Simulation summary

At the PBE level, Au2Ni5 (space group C2/m) (-3% biaxial strain in (001), no Poisson relaxation) shows a N(E) within ~0.2 eV of EF of 1.601 states/eV per atom, a spin polarization near the Fermi level of -76.25 %, a highest spin magnetic moment among all atomic sites of 0.520 Bohr magnetons, a strain energy of 30.75 meV/atom and an average in-plane normal stress (+ tensile, − compressive) of -13.64 GPa.
According to PBE, an atomically thin sheet of NbSe2 (+1.5% in-plane uniaxial strain perpendicular to the shortest lattice vector, other dimensions fixed) has a N(E) within ~0.2 eV of EF of 0.923 states/eV per atom, a strain energy of 1.971 meV/atom and a 2D uniaxial stress σ (positive in tension) of 1.281 N/m.
According to PBEsol, YHfFe4 (space group F-43m) (on the lattice of ScHfFe4) has a N(E) within ~0.2 eV of EF of 0.861 states/eV per atom, a spin polarization near the Fermi level of 13.97 % and a highest spin magnetic moment among all atomic sites of 1.586 Bohr magnetons.
According to PBEsol, NiSi2 (space group Fm-3m) has a N(E) within ~0.2 eV of EF of 0.298 states/eV per atom and a mean Fermi speed of 6.615 10⁵ m/s.
According to WC, NbO6Sr2Ti (space group P4/mmm) (+1.5% isotropic strain within the (001) plane) has a N(E) within ~0.2 eV of EF of 0.197 states/eV per atom.
At the r2SCAN+rVV10 level, Al2Se2Te (space group R3m) shows a N(E) within ~0.2 eV of EF of 0.187 states/eV per atom.
According to r2SCAN, As2CaPd2 (space group I4/mmm) (fixed BaPd2As2 cell) has a N(E) within ~0.2 eV of EF of 0.420 states/eV per atom.
At the LDA level, LaB6 (space group Pm-3m) shows a N(E) within ~0.2 eV of EF of 0.130 states/eV per atom.
According to rSCAN, CHfPbSn (space group R3m) (under 1 GPa pressure) has a N(E) within ~0.2 eV of EF of 0.579 states/eV per atom and a mean Fermi speed of 5.654 10⁵ m/s.
At the PBEsol level, BF4InS (space group F-43m) (remark: doubtful) shows a N(E) within ~0.2 eV of EF of 0.073 states/eV per atom.
According to PBEsol, AlAs3P2Sb4 (space group I-4m2) has a N(E) within ~0.2 eV of EF of 0.393 states/eV per atom.
At the revPBE level, BrH5Rb2Sn2 (space group P4/mmm) (remark: doubtful) shows a N(E) within ~0.2 eV of EF of 0.057 states/eV per atom.
At the LDA level, O6RuSr2Ti (space group P4/mmm) ([100]–[001] shear strain: +3%) shows a N(E) within ~0.2 eV of EF of 0.389 states/eV per atom and a highest spin magnetic moment among all atomic sites of 0.000 Bohr magnetons.
According to revTPSS, B2 GaNi (space group Pm-3m) (-1% isotropic strain within the (110) plane) has a N(E) within ~0.2 eV of EF of 0.412 states/eV per atom, a mean Fermi speed of 7.481 10⁵ m/s, a strain energy of 2.516 meV/atom and an average in-plane normal stress (+ tensile, − compressive) of -3.267 GPa.
According to r2SCAN, Ti2TaPd3Ge3 (space group Amm2) (-1.5% biaxial strain in the (100) plane) has a N(E) within ~0.2 eV of EF of 0.444 states/eV per atom, a strain energy of 6.131 meV/atom and an average in-plane normal stress (+ tensile, − compressive) of -4.218 GPa.
At the r2SCAN+rVV10 level, GeSi5TiW2 (space group I4mm) (+2% isotropic strain within the (001) plane) shows a N(E) within ~0.2 eV of EF of 0.234 states/eV per atom.